DFT results

At the DFT (LDA) level, γ-Cu3Sn (under 3 GPa) (remark: doubtful: it includes the strain energy of another functional's geometry) shows an enthalpy relative to the Pmmn phase of 63.94 meV per atom.